Computed values

bixbyite indium(III) oxide, sulfur atom occupying an oxygen lattice site, charge +3, spin 1/2, about C1 symmetry, nucleus: In with 6 O at 2.11 to 2.22 Å, 4.84 Å from the atom with the most spin by r2SCAN on HSE06 geometries (remark: this charge is never the stable one; the isotropic part lacks core polarization) => isotropic part of the ¹¹⁵In hyperfine interaction -84.8 MHz, axial hyperfine parameter b for indium-115 (with A∥ = a + 2b) 2.91 MHz
IGZO [P2/m], hydrogen–oxygen defect pair (H_i–O_i), Ga and Zn ordered in rows, charge 0, spin 1/2, about C1 symmetry, nucleus: In with 6 O at 2.16 to 2.24 Å, 5.07 Å from the atom with the most spin by PBEsol on HSE06 geometries (remark: this charge is never the stable one; the isotropic part lacks core polarization) => isotropic part of the ¹¹⁵In hyperfine interaction -6.42 MHz, axial hyperfine parameter b for indium-115 (with A∥ = a + 2b) -0.15 MHz